DFT results

formula & symmetry & system & method & remark & result \\
\hline
A15 chromium & - & substitutional magnesium (14-fold site), sublattice concentration 1/32 & HSE06 hybrid DFT & - & energy of substitution 2.8 eV \\
InCu$_{3}$Se$_{4}$(100) surface & I$\bar{4}$2m & t$_{film}$ = 5.6 Å & DFT (PBEsol) & - & electron affinity χ 4.3 eV \\
NiAl2O4 & I41/amd & Mo substituting for Al, 1 in 8 & HSE06 hybrid DFT & - & net magnetic moment of the simulation cell (spin only) 8.993 μ_B; largest local magnetic moment (spin contribution) 1.721 μ_B \\
Hg2Mg2BeSe3Te2 & Cm & - & r2SCAN meta-GGA & - & calculated energy band gap 0.9 eV \\
hcp Ag & P63/mmc & Mo substituting for Ag, 1 in 36 & r2SCAN meta-GGA & doubtful & energy of substitution 2.5 eV \\
CoFe$_{3}$Ta$_{2}$ & P6$_{3}$/mmc & - & DFT (PBEsol) & - & heat of formation -0.3 eV per atom \\
Ag$_{2}$CoRu & P$\bar{3}$m1 & - & SevenNet-l3i5 (machine-learned potential) & - & bulk elastic modulus 148 GPa \\
In$_{6}$TeS$_{3}$Se$_{2}$ & Cm & sheet, layer number N = 1 & r²SCAN+D3(BJ) & - & effective mass of electrons 0.23 m_e \\